With DFT-LDA, we obtain for In4AsN2P [#8] a mixing enthalpy with respect to Cm In4N3P and Cm In4As3P of 87.47 meV atom⁻¹.